bulk ZnSe (F-43m) in which 3.12% of the selenium sites are occupied by arsenic (impurity density 6.9×10²⁰ cm⁻³), neutral dopants in a periodic supercell, undoped r2SCAN lattice parameters, without SOC | r2SCAN meta-GGA (remark: not checked against measurements) | host-core-aligned shift of the valence band maximum (VBM) with doping: 0.188 eV | unfolded weight at the valence band edge Ev: 80 % | VBM weight on As: 13 % | host-core-aligned shift of the conduction band minimum (CBM) with doping: 0.074 eV | conduction-band-edge spectral weight after doping: 99 % | atom-projected weight of As at the conduction band edge EC: 1.3 %
isolated Ni(ads) on biaxially strained Ag(111) (ε = −1.5%, compressive) | r²SCAN+rVV10 (remark: not checked against measurements) | hopping diffusion barrier E_hop along the lowest-barrier direction: 0.067 eV
aqueous [Fe(C2H8N2)3]³⁺ ion, octahedral, doublet, ligand bound by 6 amine N; ligand, in any protonation state: ethylenediamine | ωB97M-V/SMD//B3LYP-D4 with 12 explicit outer waters | total outer-water charge (IAO): 0.31 e
bilayer of GaSe-type GaInS2 (S-Ga-In-S from the bottom) on HfSe2 in AbC BaaB stacking, stacking listed bottom to top, anions in uppercase, layers strained to a common in-plane lattice constant | optB86b-vdW (remark: not checked against measurements; sensitive to the choice of valence shells) | energy relative to AbC AccA stacking: 10.33 meV per unit cell | spacing of the atomic planes bounding the van der Waals gap: 3.119 Å
surface reaction H2(a) → 2 H(a) on iridium (211) precovered with 2.2 MeCp per square nanometre, 1.82 nm² surface supercell | harmonic transition-state theory on r²SCAN+rVV10//rev-vdW-DF2 (remark: the same calculation in rev-vdW-DF2 missed its lab check on clean surfaces' barriers; the barrier may be too high, as the path starts above the reactants' lowest state; the saddle is mainly another motion than the bond's breaking) | log10 of the reverse rate constant in s⁻¹ at 300 °C, per site at unit coverages: -1.8 | log10 of the reactive sticking coefficient at 300 °C, neglecting site blocking by the layer: -4.2
amorphous In-Ga mixed oxide with a molar In-to-Ga ratio of 1:5, O atom (bonded to 1 In and 2 Ga; 2.35 Å from the defect) at an O vacancy (charge 0; the missing O was bonded to 3 Ga; nearest metals Ga at 1.5 Å, Ga at 1.6 Å, Ga at 2.3 Å, In at 3.5 Å and Ga at 3.7 Å) | HSE06 on r²SCAN geometries (remark: such values missed their lab check; a learned potential made the glass) | ¹⁷O quadrupole coupling constant (C_Q): 2.81 MHz
bare NiSi(010), in the setting Pnma, whose b is the shortest axis, surface Ni atom (bonded to H and 4 Si, and to Si of the adsorbate; 0.2 Å above the adsorbate-free surface's top heavy atom) beside intact adsorbed SiH3(NMe2), coverage 0.89 per nm² | r²SCAN on r²SCAN+rVV10 geometries (remark: the thin slab distorts; the surface is metastable, as it has a lower form) | ground-state QTAIM charge of Ni: -0.52 e | Bader charge on core-ionised Ni, counting the hole's positive charge: -0.12 e
the gas-phase dissociation LaPhCl2⁺ (rearranged) → LaPhCl + Cl⁺ | ωB97M-V//ωB97X-D3(BJ) (remark: not checked against measurements) | 0 K dissociation energy: 10.92 eV